Calculated properties

WPt$_3$Cu$_2$ (space group P4/mmm, no. 123), (101) surface plane, 5.4 Å slab; LDA (remark: doubtful: it includes the strain energy of another functional's geometry); E$_{surf}$ 2.70 J/m²
Ir3Si2 (space group P-3m1), (11-20) surface, 7.9 Å film; r2SCAN+SOC; E$_{surf}$ 2.34 J/m²